| formula | space group | system | method | remark | result |
|---|---|---|---|---|---|
| Ru₂W₂NbTa₃ | Pmm2 | - | r²SCAN | - | cell parameter a 3.191 Å; lattice parameter b 6.384 Å; lattice parameter c 6.395 Å |
| CoFe₇ | Pmmm | Ga-for-Co substitution, substitution level 1/4 | r²SCAN | doubtful: it includes the strain energy of another functional's geometry | ΔE_sub 0.00 eV |